Calculated properties

When a free-standing (100) slab of monoclinic (P21/c) Hf0.5Zr0.5O2 with 8 cation layers (Hf and Zr in alternate planes, bare) is calculated with HSE06 on r2SCAN+rVV10 geometries (remark: not checked against measurements; the k-mesh can miss a band edge), the E_vac − E_CBM(bulk) averaged over both faces is 3.21 eV.
When a free-standing (111) film of 5 cation layers cut from monoclinic (P21/c) HfO2 (in-plane lattice relaxed, with areas as cut, bare) is calculated with r2SCAN+rVV10 (remark: not checked against measurements; the k-mesh can miss a band edge), the E_vac − E_CBM(bulk) averaged over both faces is 2.79 eV.